First-principles data

tetragonal HfZr₂Rh (P4/mmm) by DFT-r2SCAN → volume per atom 20.0 Å3/atom
tetragonal Cu₂HgCl₄ (P4̄2m) by DFT-r2SCAN → volume per atom 24.1 Å3/atom
hexagonal Y₆PtSb₂ (P6̄2m) by r2SCAN+rVV10 → volume per atom 27.3 Å3/atom
Y3Fe2Sn4 (P-1) by DFT-r2SCAN → volume per atom 23.6 Å3/atom
orthorhombic Y₃Cu₂Zn₉ (Immm) by DFT-r2SCAN → volume per atom 17.0 Å3/atom
orthorhombic La₂FeO₅ (Pnma) by r2SCAN+U → volume per atom 15.2 Å3/atom
orthorhombic Ta₆W₅Mo (Immm) by DFT-r2SCAN → volume per atom 16.8 Å3/atom
monoclinic Zr₂CuGa₃ (Cm) by DFT-r2SCAN → volume per atom 16.8 Å3/atom
trigonal K₃Mn₂InCl₉ (P3̄m1) by r2SCAN+U+rVV10 → volume per atom 26.6 Å3/atom
monoclinic Ti₂Fe₃Pt₄ (C2/m) by DFT-r2SCAN → volume per atom 14.3 Å3/atom
tetragonal Ti₄MnCu₃ (P4/mmm) by DFT-r2SCAN → volume per atom 14.0 Å3/atom
orthorhombic BaCuPu₂N₄ (Cmcm) by DFT-r2SCAN → volume per atom 15.2 Å3/atom